Within transition-state theory on RPBE with r2SCAN+rVV10's prefactor, Al/Ru(0001) (single adatom, 3% biaxial compression) (remark: not checked against measurements; only a scale, as the barrier is under 3 kT) is found to have a rate per path of hopping in the easiest direction (250 °C) of 2.4e+11 s⁻¹ and a rate per path of hopping in the easiest direction (400 °C) of 4.3e+11 s⁻¹.

Within transition-state theory on RPBE with r2SCAN+rVV10's prefactor, a single Ni adatom on Ag(110) (remark: the same calculation in r2SCAN+rVV10 missed its lab check on barriers; the adatom is metastable, as it's lower once it enters or rearranges the surface) is found to have a rate per path of hopping in the easiest direction (25 °C) of 3e+07 s⁻¹, a rate per path of hopping in the easiest direction (100 °C) of 2.9e+08 s⁻¹, a rate per path of hopping in the easiest direction (250 °C) of 3.9e+09 s⁻¹ and a rate per path of hopping in the easiest direction (400 °C) of 1.7e+10 s⁻¹.

Within transition-state theory on r2SCAN+rVV10, a single Pt atom adsorbed on the Mo(110) surface at a biaxial tensile strain of 1.5% (remark: not checked against measurements) is found to have a rate per path of hopping in the easiest direction (25 °C) of 220 s⁻¹, a rate per path of hopping in the easiest direction (100 °C) of 19000 s⁻¹, a rate per path of hopping in the easiest direction (250 °C) of 3e+06 s⁻¹ and a rate per path of hopping in the easiest direction (400 °C) of 5.1e+07 s⁻¹.

a lone V ad-atom on Ir(111) was studied in transition-state theory on r2SCAN+rVV10 (remark: this method missed its lab check on barriers), where its rate per path of hopping in the easiest direction (25 °C) equals 17000 s⁻¹, its rate per path of hopping in the easiest direction (100 °C) equals 880000 s⁻¹, its rate per path of hopping in the easiest direction (250 °C) equals 8.2e+07 s⁻¹ and its rate per path of hopping in the easiest direction (400 °C) equals 1e+09 s⁻¹.

Within transition-state theory on r2SCAN+rVV10, a single Al adatom on bare CoSi2(111), ending in a Si-Co-Si trilayer (remark: this method missed its lab check on barriers) is found to have a rate per path of hopping in the easiest direction (25 °C) of 2.7e-06 s⁻¹, a rate per path of hopping in the easiest direction (100 °C) of 0.015 s⁻¹, a rate per path of hopping in the easiest direction (250 °C) of 270 s⁻¹ and a rate per path of hopping in the easiest direction (400 °C) of 61000 s⁻¹.

Within transition-state theory on PBEsol with r2SCAN+rVV10's prefactor, Co/Au(111) (single adatom, 3% biaxial compression) (remark: not checked against measurements; only a scale, as the barrier is under 3 kT) is found to have a rate per path of hopping in the easiest direction (100 °C) of 2.2e+11 s⁻¹, a rate per path of hopping in the easiest direction (250 °C) of 4.3e+11 s⁻¹ and a rate per path of hopping in the easiest direction (400 °C) of 6.4e+11 s⁻¹.

one Hf adatom on pristine θ-TaN(0001) with Ta termination was studied in transition-state theory on rev-vdW-DF2 (remark: the same calculation in r2SCAN+rVV10 missed its lab check on barriers), where its rate per path of hopping in the easiest direction (25 °C) equals 3.6e+08 s⁻¹, its rate per path of hopping in the easiest direction (100 °C) equals 2e+09 s⁻¹, its rate per path of hopping in the easiest direction (250 °C) equals 1.4e+10 s⁻¹ and its rate per path of hopping in the easiest direction (400 °C) equals 4e+10 s⁻¹.

Within transition-state theory on RPBE with r2SCAN+rVV10's prefactor, a single B atom adsorbed on clean WC(0001) with W as the outermost layer (remark: the same calculation in r2SCAN+rVV10 missed its lab check on barriers) is found to have a rate per path of hopping in the easiest direction (25 °C) of 9.1e+09 s⁻¹, a rate per path of hopping in the easiest direction (100 °C) of 3.4e+10 s⁻¹, a rate per path of hopping in the easiest direction (250 °C) of 1.5e+11 s⁻¹ and a rate per path of hopping in the easiest direction (400 °C) of 3.6e+11 s⁻¹.

Within transition-state theory on PBEsol, Ni/Ti(0001) (single adatom, 3% biaxial compression) (remark: not checked against measurements; probably depends on the cell's size; the program warned about an electronic state; the clean slab's structure differs between functionals) is found to have a rate per path of hopping in the easiest direction (25 °C) of 1.9e+09 s⁻¹, a rate per path of hopping in the easiest direction (100 °C) of 8.1e+09 s⁻¹, a rate per path of hopping in the easiest direction (250 °C) of 4.2e+10 s⁻¹ and a rate per path of hopping in the easiest direction (400 °C) of 1.1e+11 s⁻¹.

Within transition-state theory on PBEsol with r2SCAN+rVV10's prefactor, a lone Sb ad-atom on Al(100) (remark: the same calculation in r2SCAN+rVV10 missed its lab check on barriers) is found to have a rate per path of hopping in the easiest direction (25 °C) of 5.2 s⁻¹, a rate per path of hopping in the easiest direction (100 °C) of 1100 s⁻¹, a rate per path of hopping in the easiest direction (250 °C) of 490000 s⁻¹ and a rate per path of hopping in the easiest direction (400 °C) of 1.4e+07 s⁻¹.

a single nickel adatom on the fluorine-terminated (111) surface of silicon (one fluorine atom per top-layer atom) was studied in transition-state theory on HSE06//r2SCAN+rVV10 with r2SCAN+rVV10's prefactor (remark: the same calculation in r2SCAN+rVV10 missed its lab check on barriers; it lies within the top layers, so is no ordinary adatom; the saddle lies beneath the surface; an idealized termination), where its rate per path of hopping in the easiest direction (25 °C) equals 4.6e+08 s⁻¹, its rate per path of hopping in the easiest direction (100 °C) equals 2.9e+09 s⁻¹, its rate per path of hopping in the easiest direction (250 °C) equals 2.5e+10 s⁻¹ and its rate per path of hopping in the easiest direction (400 °C) equals 8.1e+10 s⁻¹.

Within transition-state theory on PBEsol with r2SCAN+rVV10's prefactor, a lone B ad-atom on Cu(110) (remark: the same calculation in r2SCAN+rVV10 missed its lab check on barriers; the adatom is metastable, as it's lower once it enters or rearranges the surface) is found to have a rate per path of hopping in the easiest direction (25 °C) of 1.5e+09 s⁻¹, a rate per path of hopping in the easiest direction (100 °C) of 8.6e+09 s⁻¹, a rate per path of hopping in the easiest direction (250 °C) of 6.3e+10 s⁻¹ and a rate per path of hopping in the easiest direction (400 °C) of 1.9e+11 s⁻¹.

Within transition-state theory on rev-vdW-DF2 with r2SCAN+rVV10's prefactor, an adsorbed Au monomer on ML 1T-PtSe2 (remark: the same calculation in r2SCAN+rVV10 missed its lab check on barriers) is found to have a rate per path of hopping in the easiest direction (25 °C) of 1.1e+09 s⁻¹, a rate per path of hopping in the easiest direction (100 °C) of 4.4e+09 s⁻¹, a rate per path of hopping in the easiest direction (250 °C) of 2.1e+10 s⁻¹ and a rate per path of hopping in the easiest direction (400 °C) of 5.1e+10 s⁻¹.